First-principles data

We ran LAK on r2SCAN geometries on Be-doped InAlP2 (P-4m2, 1.4×10²¹ cm⁻³, 12.5% of In sites substituted) (ordered alloy, periodic array of neutral dopants, at the undoped r2SCAN lattice, no spin-orbit coupling) (remark: the same calculation in HSE06 missed its lab check) and found that its theoretical change in the band gap (undoped host with as many holes in jellium) is 0.048 eV, its optical effective mass (undoped host with as many holes in jellium) is 0.740 m_e and its unscreened plasma energy (undoped host with as many holes in jellium) is 1.59 eV. We ran r2SCAN on ZnTe (space group F-43m) doped with Cu to 1.1×10²¹ cm⁻³ (6.25% substitution of Zn) (periodic array of neutral dopants, at the undoped r2SCAN+rVV10 lattice, no spin-orbit coupling) (remark: the same calculation in HSE06 missed its lab check) and found that its theoretical change in the band gap (undoped host with as many holes in jellium) is 0.020 eV, its rise of the absorption edge (undoped host with as many holes in jellium) is 0.472 eV, its optical effective mass (undoped host with as many holes in jellium) is 0.547 m_e and its unscreened plasma energy (undoped host with as many holes in jellium) is 1.67 eV. We ran TASK on r2SCAN geometries on GaN (hexagonal, P63mc) with 2.78% Hf occupancy on the Ga site (1.2×10²¹ cm⁻³) (periodic array of neutral dopants, at the undoped r2SCAN lattice, no spin-orbit coupling) (remark: the same calculation in HSE06 missed its lab check) and found that its theoretical change in the band gap (undoped host with as many electrons in jellium) is -0.045 eV, its rise of the absorption edge (undoped host with as many electrons in jellium) is 1.480 eV, its optical effective mass (undoped host with as many electrons in jellium) is 0.444 m_e and its unscreened plasma energy (undoped host with as many electrons in jellium) is 1.95 eV. When ZnTe (space group F-43m) doped with P to 1.1×10²¹ cm⁻³ (6.25% substitution of Te) (periodic array of neutral dopants, at the undoped r2SCAN+rVV10 lattice, no spin-orbit coupling) is calculated with HSE06 on r2SCAN geometries (remark: this method missed its lab check), the theoretical change in the band gap (undoped host with as many holes in jellium) is -0.010 eV, the rise of the absorption edge (undoped host with as many holes in jellium) is 0.460 eV, the optical effective mass (undoped host with as many holes in jellium) is 0.533 m_e and the unscreened plasma energy (undoped host with as many holes in jellium) is 1.70 eV. We ran LAK on r2SCAN geometries on Cl-doped anatase TiO2 (I41/amd) with 3.12% of the O sites substituted (1.8×10²¹ cm⁻³) (periodic array of neutral dopants, at the undoped r2SCAN lattice, site symmetry m, no spin-orbit coupling) (remark: the same calculation in HSE06 missed its lab check) and found that its theoretical change in the band gap (undoped host with as many electrons in jellium) is 0.086 eV, its optical effective mass (undoped host with as many electrons in jellium) is 1.14 m_e and its unscreened plasma energy (undoped host with as many electrons in jellium) is 1.49 eV. When c-SrTiO3:Ce (Pm-3m) with Ce_Sr on 6.25% of Sr sites, 1.0×10²¹ cm⁻³ (periodic array of neutral dopants, at the undoped r2SCAN lattice, no spin-orbit coupling) is calculated with r2SCAN (remark: the same calculation in HSE06 missed its lab check; forms that distort the whole host were lower), the theoretical change in the band gap (undoped host with as many electrons in jellium) is 0.088 eV, the optical effective mass (undoped host with as many electrons in jellium) is 0.740 m_e and the unscreened plasma energy (undoped host with as many electrons in jellium) is 1.40 eV. When cubic SrTiO3 (Pm-3m) with a 1.23% Cl fraction on the O sublattice (6.2×10²⁰ cm⁻³) (periodic array of neutral dopants, at the undoped r2SCAN lattice, no spin-orbit coupling) is calculated with r2SCAN (remark: the same calculation in HSE06 missed its lab check; forms that distort the whole host were lower), the theoretical change in the band gap (undoped host with as many electrons in jellium) is 0.052 eV, the optical effective mass (undoped host with as many electrons in jellium) is 0.717 m_e and the unscreened plasma energy (undoped host with as many electrons in jellium) is 1.09 eV.